Compound; Space group; Functional; Formation energy [eV per atom]; observed
LiMgGaF6; P-31c; r2SCAN; -3.3; -
Ge1 Ni1 Pd1; No. 129; PBE; -0.5; -
Fe2 O13 Ta2 Ti3; No. 6; PBE; -2.5; -
Cl3 O1 Pa1; No. 12; r2SCAN+rVV10; -2.7; -
Bi3 Mn4 Sb1; No. 194; r2SCAN; -0.1; -
O2 P1; No. 8; r2SCAN+rVV10; -2.0; -
vanadium dioxide(M1); No. 14; r2SCAN+U; -2.5; formation enthalpy -2.4653 eV/atom (alpha, 298 K)
I3 Mg1 Tl1; No. 221; r2SCAN; -0.9; -